With r2SCAN with HSE06's shift, we obtain for Hf0.92Zr0.08Ox glass (remark: a learned potential made the glass) a computed Tauc gap energy ET of 5.38 eV and a n(633 nm) of 2.109.
Calculations on In0.64Zn0.31Ga0.05O1.34 glass with r²SCAN (remark: a learned potential made the glass) yield a static relative permittivity of 15.3.
With r²SCAN, we obtain for La0.5Al0.28Si0.22O1.61 glass (remark: a learned potential made the glass) an energy of formation (E_form) of -3.405 eV/atom.
Calculations on Ge0.11Si0.05Sb0.09Se0.75 glass with r2SCAN with HSE06's shift (remark: a learned potential made the glass; this method failed a lab check: Tauc gap, between like materials) yield a computed Tauc gap energy ET of 1.62 eV.
With r²SCAN, we obtain for glassy Ni0.62B0.38 (remark: a learned potential made the glass) a density (d) of 7.662 g/cm³, an average coordination number of 11.3, a mean bond distance of 2.292 Å and a formation energy relative to the pure elements of -0.165 eV/atom.
With r²SCAN, we obtain for In0.48Sn0.33W0.19O1.95 glass (remark: a learned potential made the glass) a static relative permittivity of 16.4.
Calculations on Sn0.45Zn0.26In0.18Ga0.11O1.595 glass with r2SCAN with HSE06's shift (remark: a learned potential made the glass) yield a n(633 nm) of 2.064.
Calculations on Ga0.18Ge0.5Se0.32 glass with r²SCAN (remark: a learned potential made the glass) yield a static relative permittivity of 18.0.
Calculations on non-crystalline silicon lanthanum boron germanium oxide (La/(Si+La+B+Ge) = 0.21, B/(Si+La+B+Ge) = 0.19, Ge/(Si+La+B+Ge) = 0.1) with r2SCAN+rVV10 (remark: a learned potential made the glass) yield a density (d) of 3.482 g/cm³, an E-modulus of 65.1 GPa, a mean cationic coordination number ⟨CN⟩ of 4.49, a mean bond distance of 1.906 Å and a formation energy relative to the pure elements of -2.93 eV/atom.
With r2SCAN+rVV10, we obtain for amorphous B54Si38La8 oxynitride with 24% N (remark: a learned potential made the glass) a density (d) of 2.599 g/cm³, an E-modulus of 69.6 GPa, a mean cationic coordination number ⟨CN⟩ of 3.67, a mean bond distance of 1.676 Å and a formation energy relative to the pure elements of -2.32 eV/atom.
Calculations on SiScOxNy glass (Si:Sc = 84:16, O:N = 78:22) with r²SCAN (remark: a learned potential made the glass) yield an energy of formation (E_form) of -2.534 eV/atom.
With r2SCAN+rVV10, we obtain for Hf0.53Al0.38Ta0.09O1.855 glass (remark: a learned potential made the glass) a density (d) of 7.351 g/cm³, an E-modulus of 147 GPa, a mean cationic coordination number ⟨CN⟩ of 5.65, a mean bond distance of 2.001 Å and a formation energy relative to the pure elements of -3.47 eV/atom.
With r²SCAN, we obtain for Si0.95Y0.05O1.975 glass (remark: a learned potential made the glass) a static relative permittivity of 4.43.
Calculations on Zr0.43Sc0.29Ta0.18Y0.1O1.895 glass with r²SCAN (remark: a learned potential made the glass) yield a static relative permittivity of 21.0.
With r2SCAN+rVV10, we obtain for Hf0.63Nb0.25Ta0.12O2.185 glass (remark: a learned potential made the glass) a density (d) of 7.947 g/cm³, an E-modulus of 122 GPa, a mean cationic coordination number ⟨CN⟩ of 6.24, a mean bond distance of 2.065 Å and a formation energy relative to the pure elements of -3.39 eV/atom.
Calculations on amorphous Fe76Nb12Ni12 with r²SCAN (remark: a learned potential made the glass) yield a density (d) of 7.994 g/cm³, an average coordination number of 12.7, a mean bond distance of 2.632 Å and a formation energy relative to the pure elements of 0.120 eV/atom.
Calculations on amorphous Zn52Sn33W15 oxide with r2SCAN+rVV10 (remark: a learned potential made the glass) yield a density (d) of 6.357 g/cm³, an E-modulus of 100 GPa, a mean cationic coordination number ⟨CN⟩ of 5.03, a mean bond distance of 2.007 Å and a formation energy relative to the pure elements of -1.80 eV/atom.
With r2SCAN with HSE06's shift, we obtain for amorphous Ge31Sb13Se56 (remark: a learned potential made the glass; this method failed a lab check: Tauc gap, between like materials) a computed Tauc gap energy ET of 1.21 eV.
With r2SCAN+rVV10, we obtain for Si0.47B0.34P0.19O1.925 glass (remark: a learned potential made the glass) a density (d) of 2.161 g/cm³, an E-modulus of 46.0 GPa, a mean cationic coordination number ⟨CN⟩ of 3.71, a mean bond distance of 1.534 Å and a formation energy relative to the pure elements of -2.68 eV/atom.
With r2SCAN with HSE06's shift, we obtain for Ge0.25As0.32Te0.28Se0.15 glass (remark: a learned potential made the glass; this method failed a lab check: Tauc gap, between like materials) a computed Tauc gap energy ET of 0.710 eV.
Calculations on amorphous Ta36Ba25Si24Zr15 oxide with r2SCAN with HSE06's shift (remark: a learned potential made the glass) yield a computed Tauc gap energy ET of 5.08 eV and a n(633 nm) of 1.887.
Calculations on Ge0.17As0.37Sb0.15Te0.31 glass with r2SCAN with HSE06's shift (remark: a learned potential made the glass; this method failed a lab check: Tauc gap, between like materials) yield a computed Tauc gap energy ET of 0.571 eV.
Calculations on Ge0.27Te0.73 glass with r2SCAN with HSE06's shift (remark: a learned potential made the glass) yield a n(1550 nm) of 4.299.
With r²SCAN, we obtain for Si0.45Y0.34Ta0.21O1.935 glass (remark: a learned potential made the glass) an energy of formation (E_form) of -3.222 eV/atom.